| Compound | Case | Functional | Remark | Result |
|---|---|---|---|---|
| CH<sub>2</sub>CHCHCH<sub>2</sub> overlayer on Rh(111) | A = 1.01 nm² | optB88-vdW//rev-vdW-DF2 | - | mean adsorption energy per adsorbate at 1.0 per nm² (negative values mean binding) -2.23 eV; mean adsorption energy per adsorbate at 2.0 per nm² (negative values mean binding) -2.15 eV; mean adsorption energy per adsorbate at 3.0 per nm² (negative values mean binding) -2.11 eV; mean adsorption energy per adsorbate at 4.0 per nm² (negative values mean binding) -1.61 eV |
| an adlayer of PhEt on Mo(321) | 1.67 nm² cell, PhEt: ethylbenzene | optB88-vdW//rev-vdW-DF2 | not checked against measurements; a forced packing, past saturation | mean adsorption energy per adsorbate at 3.0 per nm² (negative values mean binding) -1.51 eV |
| AlCl overlayer on Ru(0001) | A = 1.02 nm² | r²SCAN+rVV10//rev-vdW-DF2 | not checked against measurements; at best metastable in rev-vdW-DF2; lies above a mixture of thinner and denser layers in rev-vdW-DF2 | mean adsorption energy per adsorbate at 10.8 per nm² (negative values mean binding) -3.54 eV |